DFT results

| formula | symmetry | case | theory | remark | result |
|---|---|---|---|---|---|
| HBr-modified α-MoO3(010) (1.5 molecules/nm² adsorbed on the bare surface) | - | removal of one surface atom as H2O(g), 1.29 nm² supercell | rev-vdW-DF2//r²SCAN+rVV10 | not checked against measurements; an upper bound; the slab may be too thin | removal energy (at the easiest site found, with any ligands taken from the surface) 0.93 eV |
| aluminum nitride | - | Hg(Al) center, charge +1, spin 1, about Cs symmetry, nucleus: Al with 4 N at 1.87 to 1.92 Å, 1.92 Å from the atom with the most spin | PBEsol on HSE06 geometries | the isotropic part lacks core polarization | isotropic ²⁷Al hyperfine coupling a -7.00 MHz; axial ²⁷Al hyperfine coupling b (A∥ = a + 2b) 0.54 MHz |
| free-standing ZrO2 slab (parent phase: polar orthorhombic Pca21, orientation: (100), cation layers: 6) | - | polar c axis, 1×2 lateral cell of 51 Å², no passivation, 1 substitutional Sn on Zr in the central layers | one-shot HSE06 on r²SCAN+rVV10 orbitals and geometries | not checked against measurements; the doped film is only metastable; the k-mesh can miss a band edge | ionisation energy (face with the higher vacuum level) 8.35 eV; ionisation energy (face with the lower vacuum level) 8.15 eV; electron affinity (face with the higher vacuum level) 3.33 eV; electron affinity (face with the lower vacuum level) 3.13 eV; computed band gap (counting any surface states) 5.02 eV |
| (101) surface of α-cristobalite SiO2 with 4.9 Q³ silanols per nm² | - | reaction O-H* + In(NMe2)3 → O-In(NMe2)2* + HNMe2 (first ligand exchange), cell area 1.63 nm² | HSE06-D3(BJ)//r²SCAN+rVV10 | - | computed gap of the thin slab with its surface states (before the step) 7.75 eV; highest occupied level of the slab (before the step, relative to vacuum) -9.19 eV; lowest unoccupied level of the slab (before the step, relative to vacuum) -1.44 eV |
| pristine Rh(111) | - | band of the in-plane vibration of H bonded to three Rh (the higher in wavenumber of 2 such; 5 modes per cell) at the reacting site before the step SiH3* → SiH2* + H* (earlier: SiH4 dissociates at its bond to H), 1.0 nm² surface cell | rev-vdW-DF2 | not checked against measurements; two H had left the Si atom beforehand, which the equation doesn't show | infrared intensity (per cell, field normal to the surface) 1.2 km/mol |
| gas-phase protolysis Ru(Me-amd)2(CO)2 + (CH3)2NNH2 → Ru(CH3N(CH3)NH)(Me-amd)(CO)2 + HMe-amd | - | HMe-amd: N,N'-dimethylacetamidine, Me-amd: N,N'-dimethylacetamidinate | r²SCAN-D4//ωB97X-D3(BJ) | the same calculation in ωB97M-V missed its lab check on activation energies; the saddle lies below the separated products | activation enthalpy at 298 K (from separated reactants, singlet path) -41.4 kJ/mol |
| the gas-phase dissociative electron attachment e⁻ + MgCpCl → MgCl + Cp⁻ | - | - | PBE0-D3(BJ)//ωB97X-D3(BJ) | not checked against measurements | thermochemical threshold energy at 0 K 1.74 eV |
| zinc oxide | - | N(O) center, defects with charge +1 and 2 unpaired electrons, no phonon scattering by free carriers, mean over crystal directions | HSE06 (partly with r²SCAN force constants) + T-matrix and Boltzmann transport | the same calculation in r2SCAN missed its lab check on dopants that give free carriers; the defect's scattering is probably a little low; leaves out scattering by the defect's spin or reorientation; from a small supercell, whose images affect the defect strongly | lattice thermal conductivity at 300 K (1e17 defects/cm³) 54.0 W/(m K); lattice thermal conductivity at 300 K (1e18 defects/cm³) 52.9 W/(m K); lattice thermal conductivity at 300 K (1e19 defects/cm³) 45.3 W/(m K); lattice thermal conductivity at 300 K (1e20 defects/cm³) 24.8 W/(m K); lattice thermal conductivity at 300 K (1e21 defects/cm³) 8.09 W/(m K) |
| amorphous oxide of In and Zn in the atomic ratio 1:2 | - | O atom (neighbours Zn at 1.99 Å (which has 4 O), In at 2.08 Å (5 O), In at 2.14 Å (5 O); 2.47 Å from the defect) at an O vacancy holding one H (charge -1; as H on metal; the missing O was bonded to 2 In and 2 Zn; nearest metals In at 1.9 Å, Zn at 2.1 Å, Zn at 2.1 Å, In at 2.2 Å and Zn at 3.5 Å) | r²SCAN ΔSCF | not checked against measurements; a learned potential made the glass; it may ionize in a larger cell; metals trap two of the electrons, and in HSE06 such forms are almost never as stable as charge +1; without the cell's charged background, about 0.2 eV higher per unit of positive charge | core-level O 1s binding-energy shift (relative to its element's mean in the defect-free film) -0.56 eV |
| Si0.5Ge0.5 biaxially strained to match the underlying Si(001) substrate | - | Si atom (bonded to 3 Si at 2.35 to 2.49 Å; 2.1 Å from the defect's centre; 0.6 Å into the Si from the interface) at a Si vacancy (charge 0; 2.0 Å into the Si from the interface) in a stack | HSE06 ΔSCF | atoms' shifts narrowly missed their lab check; one small model of the interface; the frozen core made Si's shifts 12% too large in test molecules; includes this model's interface dipole | core-level Si 2p binding-energy shift (relative to the mean line inside the Si0.5Ge0.5 without the defect) -0.08 eV |
| 4H-SiC | P63mc | vanadium (V, which isn't a vacancy) on Si's site next to interstitial H, on the hexagonal site of Si, net spin 2 μB at charge 0 and 1 μB at charge -1, in a metastable form at charge 0 | r2SCAN meta-GGA | a lower electronic state was found; one vibration describes it poorly; such values missed their lab check | Huang Rhys factor (charge 0, from the geometry of charge -1) 16; effective phonon energy (charge 0, along the 0/-1 configuration coordinate) 83 meV; effective phonon energy (charge -1, along the 0/-1 configuration coordinate) 92 meV |
| O3 on GaN(0001) with 0.75 Cl per top Ga atom | - | coverage 0.95 per nm², reacted: 2 of its O on 1 Ga, Cl came loose from the slab, and in the surface 4 Ga-Cl bonds opened and 2 Ga-Cl bonds formed | ωB97M-V//r²SCAN+rVV10 | not checked against measurements; the slab has an unscreened polarization field; other products may be lower | reactive adsorption energy from the gas (negative if exothermic) 0.13 eV |
| reaction Pt(acac)2(g) + 4 chd(g) → Pt(s) + 2 Hacac(g) + 4 C6H6(g) + 3 H2(g) | - | Hacac: acetylacetone (enol), acac: acetylacetonate, chd: 1,3-cyclohexadiene | ωB97M-V with measured sublimation enthalpies | this method missed its lab check | reaction enthalpy at 298 K -2.98 eV |
| hydroxylated monoclinic ZrO2(-111), with 2.3 terminal OH, 2.3 bridging OH and 2.3 H2O per nm² | - | reaction O-H* + MoO2Cl2 → O-MoO2Cl* + HCl (first ligand exchange), 1.33 nm² cell | HSE06-D3(BJ)//r²SCAN+rVV10 | not checked against measurements; other bonds change too | reaction energy (from the separated reactants to the separated products) -1.50 eV; reaction energy (from the separated reactants to the adsorbed products, before desorption) -2.03 eV; desorption energy of the gaseous product 0.53 eV |
| aqueous reaction H2O + H16Ge10O (SMILES [OH][Ge]12[GeH2][GeH]3[GeH2][GeH]([GeH2][GeH]([GeH2]3)[GeH2]1)[GeH2]2) → H18Ge10O2 (SMILES [OH][Ge]1([OH])[GeH2][GeH]2[GeH2][GeH]([GeH3])[GeH2][GeH]([GeH2]2)[GeH2]1) | - | undissociated species, c = 1 mol/L, pure H2O as implicit solvent only | ωB97M-V/SMD//B3LYP-D4 | checked against only a few measurements | Gibbs energy of reaction at 25 °C 23.5 kJ/mol; electronic energy of reaction 3.0 kJ/mol |
| the reaction CO* → C* + O* on Si-terminated NbSi2(10-12) precovered with 13.7 Si per nm² | - | 1.53 nm² cell | harmonic transition-state theory on optB88-vdW//rev-vdW-DF2 | the same calculation in rev-vdW-DF2 missed its lab check on clean surfaces' barriers; the surface itself rearranges; the layer has a lower arrangement that the search missed | log10 of the forward rate constant in s⁻¹ (200 °C) 5.4; log10 of the forward rate constant in s⁻¹ (300 °C) 6.8; log10 of the forward rate constant in s⁻¹ (400 °C) 7.8 |
| F diffusion along the coincidence interface of Cu(111) with Ru(0001) | - | matched at 13:12 surface cells, rotated by 16.1°, Ru strained by -2.7% and -2.7% | r2SCAN meta-GGA | this method missed its lab check; an idealized interface | segregation energy from its most stable site in bulk Cu (negative if bound) -0.52 eV |
| 2H-tungsten disulfide | - | C(S)-C(S) pair, 2H polytype, at the measured lattice, charge 0, D3h symmetry, atom: one of the defect's two C, with 1 C and 3 W as neighbours | r2SCAN meta-GGA | - | single-atom (Einstein) wavenumber (stiffest axis, with all other atoms held) 691 cm-1; single-atom (Einstein) wavenumber (middle axis, with all other atoms held) 688 cm-1; single-atom (Einstein) wavenumber (softest axis, with all other atoms held) 611 cm-1 |
| Si occupying Mo sites at the coincidence-lattice interface of tetragonal MoSi2(110) against Ti-terminated TiN(111) | - | interface supercell with 4:9 surface cells, twist 0.1°, TiN strain components 0.9% and 0.6%, 1 antisite atom per 0.71 nm² | r2SCAN meta-GGA | not checked against measurements; an idealized interface, with no sites tried inside the TiN; the conductor would break within itself first | free-surface segregation energy from a substitutional site in bulk MoSi2 (negative if bound) (antisite atom on the TiN fracture surface) -4.38 eV |
| m-hafnia | - | Y(Hf)-Ti(Hf) pair, lowest-energy structure taken separately for each charge | r2SCAN meta-GGA | the pair may not be bound; the supercell may bias an open shell's anisotropy; not checked against measurements | slope of the formation energy with tensile biaxial strain in the (001) plane (charge -3, Fermi level at the valence band top) -251 meV/%; slope of the formation energy with tensile strain under uniaxial stress along [100] (charge -3, Fermi level at the valence band top) -195 meV/% |
| zinc-blende GaAs | F-43m | Pt on Ga's site, charge +1, spin 1, about Cs symmetry, nucleus: As with 4 Ga at 2.45 to 2.46 Å, 6.18 Å from the atom with the most spin | r²SCAN on HSE06 geometries | the ground state is unsure; sensitive to the k-mesh; the isotropic part lacks core polarization; in a test radical the isotropic part was over 25% off the all-electron value | isotropic ⁷⁵As hyperfine coupling a 22.0 MHz; axial ⁷⁵As hyperfine coupling b (A∥ = a + 2b) 4.39 MHz |
| In:CdSe in the wurtzite (P6₃mc) structure at [In] = 4.9×10²⁰ cm⁻³, i.e. 2.78% of the Cd sites | - | periodically arranged neutral impurities, cell dimensions from r2SCAN+rVV10 for the undoped crystal, no spin-orbit interaction | TASK on r²SCAN geometries | not checked against measurements | spectral weight kept by the unfolded band (at the Fermi surface) 56 %; share of the band on In (at the Fermi surface) 21 %; share of the band on the replaced atom before doping (at the Fermi surface) 1.5 % |
| substitutional C on an O site with added H near the amorphous SiO2/amorphous InGaZnO4 interface | - | a-SiO2 side of interface 1, d = 1.2 Å | HISS | one site in one model; a metastable level in HSE06; the passivant doesn't stay bonded at the defect; the defect moves or rebonds away from this site; a nearby site is lower; a lower state of another sort isn't counted; includes a wider rearrangement of the stack; an unsure charge correction; the same calculation in HSE06 missed its lab check | transition level above valence band of amorphous InGaZnO4 (+4/+3) 2.60 eV |
| gas-phase ligand exchange NiCl2 + SiH3N(CH3)2 → Ni(N(CH3)2)Cl + SiH3Cl | - | - | transition-state theory with Eckart tunneling on PBE0-D3(BJ)//ωB97X-D3(BJ) | not checked against measurements; the pair may be trapped as a complex | log10 of the rate constant in cm³ molecule⁻¹ s⁻¹ (100 °C, high-pressure limit) -14.8; log10 of the rate constant in cm³ molecule⁻¹ s⁻¹ (200 °C, high-pressure limit) -14.7; log10 of the rate constant in cm³ molecule⁻¹ s⁻¹ (300 °C, high-pressure limit) -14.6; log10 of the rate constant in cm³ molecule⁻¹ s⁻¹ (400 °C, high-pressure limit) -14.5 |